First-principles data

When Cd₄SSe₂Te (P3m1) is calculated with PBE+D3 (remark: doubtful: the gap is so narrow that the bands may be crossed or inverted), the calculated E_g is 0.1 eV.
When Pb₂Ge₃Si₇ (Cm) is calculated with PBEsol, the calculated E_g is 0.0 eV.